Simulation summary

[ωB97M-V//ωB97X-D3(BJ)] gas-phase abstraction SiH(N(CH3)2)3 + H → Si(N(CH3)2)3 + H2: Gibbs free energy change for the reaction at 300 °C and 1 bar = -50.2 kJ mol⁻¹, Gibbs free energy change for the reaction at 400 °C and 1 bar = -53.4 kJ mol⁻¹